First-principles data

We ran rev-vdW-DF2//r2SCAN+rVV10 on the reaction N-H* + HfCp2Me2 → N-Hf(C5H5)Me2* + CpH (HfCp2Me2 = bis(cyclopentadienyl)dimethylhafnium) on AlN(0001) with 75% of the surface Al atoms bearing NH<sub>2</sub> and 25% bearing NH<sub>3</sub> (1.00 nm² cell) (remark: not checked against measurements; other bonds change too; the polar slab has an unscreened field) and found that its reaction energy with the products still adsorbed, referenced to the separated reactants is -0.01 eV, its ΔE<sub>rxn</sub> (separated reactants → separated products) is 0.39 eV and its by-product desorption energy is 0.40 eV.
When the reaction in water in which HO<sub>2</sub>⁻ oxidizes the Si-H bond of Si(GeH<sub>3</sub>)<sub>3</sub>-H (a molecular model of SiGe) (3 further explicit waters, etchant at 1 mol/L, multistep oxidation) is calculated with LC-ωPBE-D3(BJ)/SMD//B3LYP-D4 (remark: this method missed its lab check), the ΔG‡(25 °C, largest rise from reactants or any earlier minimum) is 120.9 kJ mol⁻¹ and the log10(k<sub>Eyring</sub>/s⁻¹) per bond at 25 °C with 1 mol/L etchant is -8.4.
When the reaction GeH4(g) → GeH3* + H* (dissociative adsorption; GeH3 goes to the Ge atom and H to the Si atom) at the two atoms of one dimer (bare Si and bare Ge) on clean Si<sub>0.75</sub>Ge<sub>0.25</sub>(001)-(2×1) strained to Si (−1.0%) (2.36 nm² cell) is calculated with r2SCAN+rVV10 (remark: one random arrangement of the alloy; other bonds change too; the product isn't quite the equation's), the ΔZPE of reaction (separated reactants → product) is 0.05 eV.
We ran LDA on wurtzite GaN with 58.3% Sc on the cation sublattice (stress-free, one quasi-random Sc28Ga20N48 cell, lowest unconstrained path found for polarization reversal in 48 formula units) (remark: not checked against measurements) and found that its polarization switching barrier is 15.5 meV per formula unit.
When Ru substituting for Mo adjacent to V_S in free-standing monolayer 2H-MoS<sub>2</sub> is calculated with HSE06 (remark: a hybrid suits the metal reservoir poorly; a lower bound, as the guest's own compounds aren't counted; not checked against measurements), the E<sub>f</sub>(q = 0), Mo-rich, μ_Ru = μ(hcp Ru) is 2.58 eV and the E<sub>f</sub>(q = 0), S-rich, μ_Ru = μ(hcp Ru) is 1.12 eV.
We ran HSE06 on r2SCAN geometries on an O atom (bonded to 2 In and 1 Zn at 1.87 to 2.10 Å) in low-density amorphous structure of InGaZnO<sub>4</sub> at 4.75 grams per cubic centimetre (defect-free, quenched sample 7) (remark: such values missed their lab check; a learned potential made the glass) and found that its C_Q(¹⁷O) is 4.95 MHz.
We ran RPBE on a single Ru adatom on Co(0001) with Au in a quarter of its top layer (remark: the same calculation in r2SCAN+rVV10 missed its lab check on metal adatoms; the added element's arrangement is assumed) and found that its adsorption energy referenced to the isolated gas-phase atom (negative if bound) is -4.395 eV.
When an isolated pair of neutral Ti and Cr atoms (lowest electronic state found, head-on collision, by centre-of-mass energy) is calculated with scalar-relativistic LDA (remark: not checked against measurements), the closest-approach distance at 1 eV is 1.363 Å, the closest-approach distance at 3 eV is 1.319 Å, the closest-approach distance at 10 eV is 1.221 Å, the closest-approach distance at 30 eV is 1.076 Å, the closest-approach distance at 100 eV is 0.873 Å and the closest-approach distance at 300 eV is 0.687 Å.